First-principles data

Within HSE06, Sb on the Te site (Sb_Te) (site 1 of 5) in Cd4 S1 Te5 Zn2 (Cm) (1/15 substitution) (remark: doubtful: it includes the strain energy of another functional's geometry) is found to have a substitutional energy of 2.04 eV.
Within HSE06, hexagonal Pd2Ge (P-62m) is found to have a ΔEf of -0.73 eV atom⁻¹.
The (1 0 0) surface plane of Mn3 Pd7 (C2/m) (t_film = 20.3 Å) was studied in HSE06 (remark: not the ground state), where its near-Fermi-level density of states (DOS, window half-width ≈ 0.2 eV) equals 0.320 states/eV per atom, its DOS spin polarization near EF equals -33.09 % and its maximum local spin moment equals 4.507 μB.
Sc2 Se2 Te1 (Immm) was studied in r2SCAN, where its calculated minimum direct band gap equals 1.536 eV.
The (10-10) surface of Be2Re (P63/mmc) (7.5 Å film) was studied in PBEsol, where its near-Fermi-level density of states (DOS, window half-width ≈ 0.2 eV) equals 0.510 states/eV per atom.
Within HSE06, a neutral vacancy on the Ru sublattice (v_Ru) in Ru1 V7 (Im-3m) (supercell of 32 atoms, under ruthenium-rich conditions) (remark: doubtful: it includes the strain energy of another functional's geometry) is found to have a defect formation enthalpy ΔHf of 4.81 eV.
Au2 Ni1 Sc3 (P-3m1) was studied in HSEsol, where its near-Fermi-level density of states (DOS, window half-width ≈ 0.4 eV) equals 0.534 states/eV per atom.
Within r2SCAN, a neutral Cu vacancy in LiCu3MnSe4 (P-43m) (36-atom cell, from the pure elements) is found to have a defect formation enthalpy ΔHf of 0.99 eV.
Al on the Mg site (Al_Mg) (4-fold site) in Mg1 O4 V2 (R3m) (1/4 substitution) was studied in r2SCAN, where its substitutional energy equals -0.52 eV.
Within PET-MAD-S 1.6 (machine-learned potential), the (110) surface of Ba5Ag (P4/mmm) (5.9 Å film) is found to have a surface energy σ of 0.31 J/m^2.
Within PBEsol, Li substituting for Pt in L12 TiPt3 (Pm-3m) (1 in 24) is found to have a substitutional energy of 0.57 eV.
The (0 1 0) surface plane of Ba2 Sn1 Zn1 (P2_1/m) (t_film = 12.0 Å) was studied in r2SCAN, where its E_vac − E_CBM equals 2.47 eV.
A (100) film of V6Mo (about 9 Å thick ({332} on the underlying cubic axes)) was studied in BEEF-vdW, where its near-Fermi-level density of states (DOS, window half-width ≈ 0.2 eV) equals 1.377 states/eV per atom.
Ba1 Br1 Cd1 Sb1 (C2/m) was studied in r2SCAN0, where its calculated E_gap equals 1.50 eV.
Within HSE06, O on the N site (O_N) (site 2 of 4) in Mo3 N4 Ta2 W1 (P4mm) (1/16 substitution) is found to have a substitutional energy of -0.55 eV.
Within MACE-MPA-0 (machine-learned potential), Ti substituting for Ge in Ge (P-3m1) (1 in 36) is found to have a substitutional energy of 1.51 eV.
Within r2SCAN+SOC, neutral antisite Hg on the Cd sublattice (Hg_Cd) (site 1 of 4) in Cd4 Hg1 Mg1 S6 (Cm) (36-atom cell, chemical potentials of the pure elements) (remark: doubtful: it includes the strain energy of another functional's geometry) is found to have a defect formation enthalpy ΔHf of 1.17 eV.
Within r2SCAN, the (110) surface of MgAgP (F-43m) (4.3 Å film) is found to have a surface energy σ of 0.72 J/m^2.
Within LDA, a neutral vacancy on the As sublattice (V_As) (4-fold site) in As3 Cs1 Zn4 (P4/mmm) (32-atom cell, chemical potentials of the pure elements) (remark: doubtful: it includes the strain energy of another functional's geometry) is found to have a defect formation enthalpy ΔHf of 2.40 eV.
Neutral antisite Se on the Sn sublattice (Se_Sn) in a sheet of Se6 Sn2 Te1 (27-atom cell, chemical potentials of the pure elements) was studied in PET-OMat-S (machine-learned potential), where its defect formation enthalpy ΔHf equals 1.69 eV.
Within r2SCAN, Ta2BSe2 (R-3m) is found to have a near-Fermi-level density of states (DOS, window half-width ≈ 0.2 eV) of 0.301 states/eV per atom.
A neutral Zn vacancy in Fe2ZnGa (P4/mmm) (32-atom cell) was studied in r2SCAN, where its near-Fermi-level density of states (DOS, window half-width ≈ 0.4 eV) equals 0.534 states/eV per atom, its DOS spin polarization near EF equals -36.02 %, its net spin magnetic moment per cell equals 40.73 μB and its maximum local spin moment equals 2.736 μB.
The (1 0 0) surface plane of trirutile zinc tantalate (t_film = 7.1 Å) was studied in GW (G₀W₀@r2SCAN), where its calculated E_gap equals 5.90 eV. In experiments on bulk ZnTa2O6 (Pbcn), the band gap is 4.36 eV.
Within SG4, Au1 Mg4 Pd5 (P4/mmm) (remark: doubtful: it includes the strain energy of another functional's geometry) is found to have a ΔEf of -0.57 eV atom⁻¹.